Simulation summary

1. Ca2GaGeN (P21/m): r²SCAN density of states effective mass for electrons 2.1 m0, effective density of states for electrons at T = 300 K 7.7e+19 per cm³, energy difference between the first and second conduction bands 0.00 eV, effective mass of holes 0.21 m0, DOS effective mass m*_DOS (holes) 0.45 m0, effective density of states in the valence band at 300 K 7.6e+18 per cm³
2. C₆H₄LiNO₃ (No. 15): r2SCAN+rVV10 energy above the ground-state hull 313 meV per atom, E_coh per atom 5.18 eV atom⁻¹, density 1.60 g/cc
3. alpha-V₅As₃: r²SCAN DOS(EF) 0.65 per eV per atom
4. HfCo₂RuB (No. 123): r²SCAN unscreened plasma frequency 2.63 eV, Fermi velocity vF (rms) 2.92 ×10⁵ m/s, product of resistivity and mean free path 22.1 ×10⁻¹⁶ Ω m², ħω_p,min 2.11 eV, plasma frequency along the direction where it is highest 2.85 eV, ρλ along the most favorable axis 19.3 ×10⁻¹⁶ Ω m²